DFT results

compound; method; remark; energy of the segregated solute minus that at its most stable site in bulk Mo [eV]
O diffusion along the Σ11 (332)[1-10] symmetric tilt grain boundary in bcc Mo; r2SCAN; this method missed its lab check; -2.60